Simulation summary

| formula | symmetry | functional | density of states at the Fermi level [per eV per atom] |
|---|---|---|---|
| La5Ga2Bi | I4/mcm | DFT-r2SCAN | 0.71 |
| Ag$_2$Al$_2$Au$_7$ | Imm2 | DFT-r2SCAN | 0.26 |
| Pr3Sn | Pm-3m | DFT-r2SCAN | 1.24 |
| AuSrTe$_3$V | P2$_1$/m | r2SCAN+rVV10 | 0.58 |